First-principles data

Q: What does GGA-PBEsol give for tetragonal ordered Y2Si0.5Ge0.5S (I-4m2, tetragonal) (remark: doubtful: the average over energy may be far from the value at the Fermi level itself, and can even change the other way)?
A: The electronic density of states near the Fermi level (within about 0.2 eV) is 0.235 states/eV per atom.